DFT results

| Formula | System | Method | Remark | Length of the new Si-Cl bond in the product [Å] |
|---|---|---|---|---|
| dimerized (100) face of Si₀.₅Ge₀.₅ (2×1 reconstruction, every dimer atom singly H-terminated) | reaction Si-H* + MoCl5 → Si-Cl* + MoHCl4, 1.22 nm² of surface per supercell | r2SCAN+rVV10 | one random arrangement of the alloy | 2.08 |
| H-terminated Si(110) (one H per top-layer Si atom) | reaction Si-H* + HfCl4 → Si-Cl* + HfHCl3, 1.25 nm² of surface per supercell | r2SCAN+rVV10 | - | 2.09 |